Simulation summary

Cu₂AlBSe₄ [#82]
functional: r2SCAN
energy separation between the two highest valence bands: 0.09 eV

FeOsTe4 [P2/m]
functional: r2SCAN
effective mass m_n* for electrons 5° away from [101]: 0.72 m0
electron mass parallel to the b-axis: 1.9 m0
effective mass m_n* for electrons 5° away from [101̄]: 5.5 m0